Simulation summary

crystal  symmetry  case  functional  remark  density of states within about 0.4 eV of the Fermi level [states/eV per atom]
CuSr  P63/mmc, #194  copper-site zinc (Zn_Cu) (site 2 of 2), 1-in-16 replacement  rev-vdW-DF2  doubtful  0.623
Zn2Au2La  I4/mmm, #139  -  r²SCAN  -  0.527